Calculated properties

| Formula | Case | Functional | Remark | (+1/0) charge transition level above the a-Y2O3 VBM [eV] |
|---|---|---|---|---|
| extra H atom at an interstitial site near the amorphous Y2O3/amorphous SiO2 interface | depth of 3.8 Å in amorphous Y2O3 from interface 1, 1 O neighbor(s) in charge state +2, 3 Y neighbor(s) in charge state -1 | r²SCAN | one site in one model; a metastable level in HSE06; the glass itself may hold the carrier; includes a wider rearrangement of the stack; the H stays a proton, with its electrons on the stack's own atoms; not converged with the cell's size; the same calculation in HSE06 missed its lab check | 3.40 |